Computed values

NbAu in Cmme by GAM → average DOS within approximately ±0.4 eV of the Fermi level 0.675 states/eV per atom
Hg3As2Cl2 in P-1, neutral As vacancy, 35-atom cell, from the pure elements by LDA (remark: doubtful: it includes the strain energy of another functional's geometry) → formation enthalpy 1.14 eV
RuRh4 intermetallic in R-3m, No. 166 by r²SCAN+SOC → calculated band-gap energy 0.00 eV
In2MnZr2S6 in C2/m, neutral Cu interstitial, 33-atom cell by PBEsol+DMFT (remark: not the ground state) → max. long-lived d moment (PM state) 4.724 Bohr magnetons, largest instantaneous d-shell magnetic moment 4.754 Bohr magnetons
NiZnAs (nickel zinc arsenide) in F-43m, No. 216, neutral As-on-Ni antisite defect, 24 atoms per supercell by mBEEF → average DOS within approximately ±0.4 eV of the Fermi level 0.336 states/eV per atom
Hf2ZrTiN4 (hafnium zirconium titanium nitride) in P3m1, No. 156, N-site C (next to 6 Hf), substitution level 1/16 by LDA → average DOS within approximately ±0.4 eV of the Fermi level 0.287 states/eV per atom
LaPtAlSi2 (lanthanum platinum aluminum silicide) in I4mm, No. 107, (100)-oriented surface, 13.0 Å slab by HSE06 → calculated band-gap energy 0.00 eV
La2IrPd intermetallic in Fm-3m, No. 225, Ir-site Fe, substitution level 1/8 by MACE-MPA-0 (machine-learned potential) → substitution energy 2.20 eV
Y3AuAl3Ge2 (yttrium gold aluminum germanide) in P-62m, No. 189, (10-10)-oriented surface, 18.1 Å slab by r²SCAN+SOC → average DOS within approximately ±0.2 eV of the Fermi level 0.422 states/eV per atom
Mg2TaPd9 intermetallic in P4/mmm, No. 123, neutral N at an interstitial site, vs. pure elements, 24 atoms/cell by MS-PBEl (remark: doubtful: it includes the strain energy of another functional's geometry) → formation enthalpy 1.50 eV
CdSr2Ca2O5 in Cm by r²SCAN → mass per unit volume 4.943 g cm⁻³, mean nearest-neighbour distance 2.404 Å, a 11.57 Å, lattice constant b 3.489 Å, unit-cell parameter c 8.533 Å, β (conventional cell) 119.1 °
Fe5Rh intermetallic, slab model of the (100) surface, ca. 13 Å thick, outermost iron exchanged for copper by HSE06 → net magnetic moment μ 1.95 Bohr magnetons per atom
Al4Mn4W3CrMo4 in P-43m, No. 215 by SevenNet-0 (machine-learned potential) (remark: not the ground state) → volume 14.3 Å^3/atom
L12 Pt3Ti in Pm-3m, No. 221, Pt-site Mo, substitution level 1/24 by rev-vdW-DF2 (remark: doubtful) → average DOS within approximately ±0.4 eV of the Fermi level 0.555 states/eV per atom
Li2AuSn2 intermetallic in Fddd, No. 70, Au-site Ag, substitution level 1/6 by PBEsol → average DOS within approximately ±0.4 eV of the Fermi level 0.253 states/eV per atom
Ti4NbC4 (titanium niobium carbide) in I4/m, No. 87 by r²SCAN+D3(BJ) → average DOS within approximately ±0.4 eV of the Fermi level 0.361 states/eV per atom